First-principles data

Cu₂CoCl₄ in I4̄2m by r²SCAN+U → absolute value of eQV_zz/h at the cobalt nucleus 1.83 MHz, highest NQR transition frequency for Co 0.391 MHz, principal EFG component V_zz at the Cl site -8.42 ×10²¹ V/m², EFG asymmetry parameter η at the Cl site 0.34, absolute value of eQV_zz/h at the chlorine nucleus 16.6 MHz, highest NQR transition frequency for Cl 8.48 MHz